DFT results

SrMgPt (Pnma), interstitial H | r²SCAN | interstitial hydrogen binding energy: 0.10 eV | ΔV on adding one H atom: 8.0 Å3 | difference in total cell magnetic moment (with minus without one interstitial H atom): 0.00 Bohr magnetons
T-gadolinium tantalate | r²SCAN | ΔE_f: -3.50 eV per atom
Li2Ni12P7 (P-6, #174), (10-10) slab, slab: large | r²SCAN | meta-GGA (r2SCAN) adsorption energy for *F: -1.26 eV
Cr3Ir7 (Amm2), (100) surface, slab: large | r²SCAN | meta-GGA (r2SCAN) adsorption energy for *H: -0.723 eV
AlHf3N2 (P6_3/mmc, #194) | r²SCAN | modulus of rigidity (G): 140 GPa | E-modulus: 339 GPa
B31 nickel monosilicide | r²SCAN | equilibrium crystal shape (ECS) elongation: 1.08 | particle flatness (Wulff model): 1.08 | surface area fraction of the dominant form on the equilibrium crystal shape: 25 % | average surface energy of the equilibrium crystal shape: 1.853 J m⁻² | energy of formation of a 5 nm nanocrystal: -0.303 eV per atom | Wadell sphericity of the Wulff polyhedron: 0.96
Ca3NiV12O32 (C2/m, #12) | r²SCAN+U (remark: the magnetic order is undecided) | maximum local moment m_max: 1.72 Bohr magnetons | μ_0M_s: 0.04 T | min(E_non-FM) − E_FM: -3 meV per magnetic atom
BaCuSb2 (Cmcm, #63), (0 0 1) slab | r²SCAN+rVV10 | surface energy: 0.54 J m⁻²
NiAu(CN)4 (Cmcm, #63) | r²SCAN+rVV10 | ρ_calc: 3.67 g/cm³ | formation energy ΔE_cp relative to the most competing phases: 598 meV/atom | crystal binding energy relative to isolated atoms: 5.30 eV per atom
GeSbTe3 (R-3, #148) | HSE | theoretical energy gap: 0.54 eV
HfTeO5 (C2/c, #15) | HSE | theoretical minimum direct band gap: 4.07 eV
SrZn4O5 (P3m1) | r²SCAN+rVV10 | ΔE_f: -1.78 eV per atom
4Hb-tantalum diselenide (P6_3/mmc, #194) | r²SCAN+rVV10 | ρ_calc: 8.51 g/cm³ | formation energy ΔE_cp relative to the most competing phases: 9 meV/atom | crystal binding energy relative to isolated atoms: 5.51 eV per atom | total DOS at the Fermi energy: 0.44 per eV per atom; vs observed: TaSe2 (2H, P63/mmc): density 8.66 g/cm³
Na2Ca2(CO3)3 (Amm2, #38), (1 1 1) slab | r²SCAN+rVV10 | surface energy: 0.71 J m⁻²
double perovskite Ba2LuNbO6 | r²SCAN | ΔE_f: -3.41 eV per atom
lithium hexafluorotitanate (Li2TiF6) (P4_2/mnm, #136), (0 0 1) slab | r²SCAN+rVV10 (remark: about 1.5 eV more on a face of like energy) | electron affinity (semilocal DFT): 3.65 eV | IE (semilocal DFT): 8.75 eV
Mg2Rh3Si (P6_3/mmc, #194) | r²SCAN | volume per atom: 15.1 Å³/atom
Cs24Pr7AlO24 (Cm, #8) | r²SCAN0 | ΔE_f: -1.95 eV per atom
Ra2Pb(AsO4)2 (R-3m, #166) | r²SCAN | theoretical minimum direct band gap: 4.60 eV
Ba3MoO6 (R-3, #148), (21-34) slab | HSE06, as a correction to r²SCAN+rVV10 | IP_HSE06: 5.03 eV | EA (HSE06): 1.25 eV
La17TiSn6O36 (P1, #1), (1 0 1) slab | r²SCAN | surface energy: 0.74 J m⁻²
Ni4AlGe3 (Cm, #8) | r²SCAN | theoretical energy gap: 0.00 eV
CuSbS (Pnma), (201) surface | r²SCAN+rVV10 | surface energy: 0.48 J m⁻²
SmCu4Ag (F-43m), neutral Cu vacancy | r²SCAN (remark: 4f moments left out) | change in total cell magnetization due to one vacancy: 0.00 Bohr magnetons
A15 Mo3Pt (Pm-3n), (211) surface | r²SCAN | electron work function: 4.44 eV
Co3Pd (P6_3/mmc, #194), (30-31) slab | r²SCAN | electron work function: 4.65 eV
Ruddlesden-Popper Sr3Cr2O7 (I4/mmm, #139) | r²SCAN+U | compression modulus: 150 GPa
Zr2P3S (P4mm) | r²SCAN | modulus of rigidity (G): 76 GPa | E-modulus: 192 GPa
In2AsP (P-4m2, #115) | r²SCANh | theoretical minimum direct band gap: 0.99 eV | ρ_calc: 5.19 g/cm³ | formation energy ΔE_cp relative to the most competing phases: 6 meV/atom
Y2Sc3Rh2 (C2/m, #12), (1 0 0) slab | r²SCAN | electron work function: 3.26 eV
RuBe3 (I4/mmm, #139) | r²SCAN | volume per atom: 9.3 Å³/atom
ZnWO4 (P2/c) | HSEsol | theoretical minimum direct band gap: 4.52 eV | theoretical band gap with SOC: 4.47 eV | ρ_calc: 8.08 g/cm³ | formation energy ΔE_cp relative to the most competing phases: -46 meV/atom; vs observed: density 7.87 g/cm³